Computed values

| Crystal | Method | Remark | Result |
|---|---|---|---|
| Si(111)/Bi2Te2S(0001) | r2SCAN+rVV10 | - | work of separation W_sep 0.402 J/m2; shortest film–substrate distance 2.65 Å; interface dipole potential step ΔV 0.264 eV |
| I4/mmm In(101) on P63mc MoN(10-10), fit 3 | r2SCAN+rVV10 | - | work of separation W_sep 1.52 J/m2; shortest film–substrate distance 2.24 Å; Φ(In) − Φ(MoN) -0.428 eV |
| I4/mmm In(110) on I4/m Ta4N5(001) | r2SCAN+rVV10 | - | work of separation W_sep 1.15 J/m2; shortest film–substrate distance 3.02 Å; Φ(In) − Φ(Ta4N5) 1.39 eV |
| LaS(100)/NiS(11-20) | r2SCAN+rVV10 | - | work of separation W_sep 2.15 J/m2; shortest film–substrate distance 2.76 Å; Φ(LaS) − Φ(NiS) -3.66 eV |
| IrO2(100)/rhombohedral BaTiO3(11-20) | r2SCAN+rVV10 | this method failed a lab check: work of separation | work of separation W_sep 1.96 J/m2 |
| YGe3(010)/Cu(100) | r2SCAN+rVV10 | - | work of separation W_sep 2.51 J/m2; shortest film–substrate distance 2.39 Å; Φ(YGe3) − Φ(Cu) 0.393 eV |
| I4/mmm In(110) on P6/mmm CoSn(20-21), fit 4 | r2SCAN+rVV10 | - | work of separation W_sep 1.82 J/m2; shortest film–substrate distance 2.53 Å; Φ(In) − Φ(CoSn) -0.663 eV |
| Cmc21 K2Se3(100) on Fd-3m Si(110), fit 3 | r2SCAN+rVV10 | - | work of separation W_sep 1.28 J/m2; shortest film–substrate distance 2.33 Å; interface dipole potential step ΔV 0.379 eV |
| Mg(10-11)/TaNi3(010) | r2SCAN+rVV10 | - | work of separation W_sep 3.51 J/m2; shortest film–substrate distance 2.48 Å; Φ(Mg) − Φ(TaNi3) -0.933 eV |
| Fm-3m GeTe(111) on R-3m YOF(0001) | r2SCAN+rVV10 | - | work of separation W_sep 0.223 J/m2; shortest film–substrate distance 2.55 Å; interface dipole potential step ΔV 0.153 eV |
| CoAl(110) on a SrF2(111) (fluorite structure) substrate | r2SCAN+rVV10 | this method failed a lab check: a work of adhesion's change between two substrates | work of separation W_sep 0.440 J/m2; adhesion energy W_ad (capped at twice the metal's surface energy) 0.442 J/m2; equilibrium contact angle 147 degrees |
| BaHI(001)/Ba2HfS4(001) | r2SCAN+rVV10 | - | work of separation W_sep 0.469 J/m2; shortest film–substrate distance 3.32 Å; interface dipole potential step ΔV 0.666 eV |
| FeAl6(100)/ScNiBi(110) | r2SCAN+rVV10 | this method failed a lab check: work of separation | work of separation W_sep 2.26 J/m2 |
| rhombohedral Al2O3(0001)/SrF2(111) | r2SCAN+rVV10 | - | work of separation W_sep 1.06 J/m2; shortest film–substrate distance 1.80 Å; interface dipole potential step ΔV 0.305 eV |
| Al(110)/ZnGeAs2(110) | r2SCAN+rVV10 | this method failed a lab check: work of separation | work of separation W_sep 1.19 J/m2 |
| ZnSe(110)/cubic SrZrO3(110) | r2SCAN+rVV10 | - | work of separation W_sep 1.20 J/m2; shortest film–substrate distance 1.95 Å; interface dipole potential step ΔV 1.45 eV |